Computed values

r2SCAN+rVV10 gives monoclinic (P21/c) HfO2 with Al on 6.25% of the cation sites and F on 3.12% of the anion sites (stress-free, one quasi-random Hf30Al2O62F2 cell) an effective coordination of F atoms of 2.6 and a mean bond distance of F to its bonded neighbours of 2.126 Å.
r2SCAN+rVV10 predicts that (La, F)-codoped ZrO2 in the antipolar Pbca structure (3.12% cation and 1.56% anion substitution, respectively) (relaxed lattice parameters and positions (zero stress), one Zr31LaO63F SQS, no configurational averaging) has an effective coordination of F atoms of 2.6 and a mean bond distance of F to its bonded neighbours of 2.227 Å.
r2SCAN+rVV10 predicts that Y/F co-substituted polar orthorhombic HfO2, Y at 3.12% of the cation sublattice and F at 1.56% of the anion sublattice (relaxed lattice parameters and positions (zero stress), one Hf31YO63F SQS, no configurational averaging) has an effective coordination of F atoms of 3.0 and a mean bond distance of F to its bonded neighbours of 2.200 Å.
r2SCAN+rVV10 gives t-phase HfO2 (P42/nmc) doped with 12.5% Y (cation-site basis) and 6.25% F (anion-site basis) (relaxed lattice parameters and positions (zero stress), one Hf28Y4O60F4 SQS, no configurational averaging) (remark: the tetragonal cell is distorted, and is tetragonal only on average) an effective coordination of F atoms of 2.3 and a mean bond distance of F to its bonded neighbours of 2.153 Å.